Formula & System & Functional & Remark & Result \\
\hline
rearranged bare monoclinic HfO$_2$(001) after replacement of 8.5 O/nm² with 2 F each & 1.05 nm² cell & RPBE//r2SCAN+rVV10 & a rebuilt layer, which a real surface needn't reach & shift of the vacuum level from the unmodified surface, relative to the potential deep in the slab 1.25 eV \\
non-crystalline InGaZnO$_4$ formed by cooling at 270 kelvin per picosecond & O atom (bonded to 1 In, 1 Ga and 1 Zn; 3.19 Å from the defect) at interstitial H (charge +1; as a hydroxyl; nearest metals Ga at 2.5 Å, Zn at 2.5 Å, Ga at 2.7 Å, Ga at 3.4 Å and In at 3.4 Å) & HSE06 on r2SCAN geometries & such values missed their lab check; a learned potential made the glass & C_Q(¹⁷O) 5.50 MHz \\
HCHO(a) → HCO(a) + H(a) on the Si-terminated (110) face of Mo$_3$Si & - & harmonic transition-state theory on r2SCAN+rVV10//rev-vdW-DF2 & the same calculation in rev-vdW-DF2 missed its lab check on barriers & base-10 logarithm of the forward reaction rate constant in s⁻¹ at 200 °C 7.7; base-10 logarithm of the forward reaction rate constant in s⁻¹ at 300 °C 8.6; base-10 logarithm of the forward reaction rate constant in s⁻¹ at 400 °C 9.3; 300 °C reverse rate constant per site at unit coverages, log10(k/s⁻¹) 11.6; log10 of the reaction probability per gas-surface collision at 300 °C 0.0 \\
CH$_3$CHCH$_2$* on Mo(110) & - & r2SCAN+rVV10//rev-vdW-DF2 & the same calculation in rev-vdW-DF2 missed its lab check on binding energies & free energy of adsorption with harmonic vibrational contributions at 200 °C and 10 Pa -0.70 eV; free energy of adsorption with harmonic vibrational contributions at 300 °C and 10 Pa -0.43 eV; free energy of adsorption with harmonic vibrational contributions at 400 °C and 10 Pa -0.16 eV \\